Calculations on tetragonal TiTaMo₆ (P4/mmm, No. 123) (uniaxial strain ∥ [100]: +1%) with SevenNet-l3i5 (machine-learned potential) yield a ΔE vs. the undeformed cell of 0.629 meV/atom and a σ_uniaxial (tensile > 0) of 1.245 GPa.

Calculations on SnPbSi (P3m1) with PET-MAD-S 1.6 (machine-learned potential) yield a bulk elastic modulus of 44 GPa.